We ran r²SCAN+rVV10 on SnIn2BaO6 in #148 (remark: doubtful: it includes the strain energy of another functional's geometry) and found that its formation energy is -2.2 eV/atom. We ran MACE-MPA-0 (machine-learned potential) on Mo2Cr4Nb in #166 and found that its formation energy is 0.1 eV/atom.